First-principles data

Within r2SCAN ΔSCF, an O atom (neighbours Zn at 2.06 Å (which has 3 O), In at 2.13 Å (5 O), In at 2.15 Å (6 O), In at 2.19 Å (5 O); 3.25 Å from the defect) at interstitial H (charge -1; as H on metal; nearest metals Zn at 1.6 Å, Zn at 1.7 Å, In at 3.3 Å, Zn at 3.4 Å and Zn at 3.4 Å) in reduced-density amorphous InGaZnO4 (ρ = 5.24 g cm⁻³) (remark: not checked against measurements; a learned potential made the glass; usually not the lowest form at this charge; without the cell's charged background, about 0.2 eV higher per unit of positive charge) is found to have a core-level O 1s binding-energy shift (relative to its element's mean in the defect-free film) of -0.46 eV.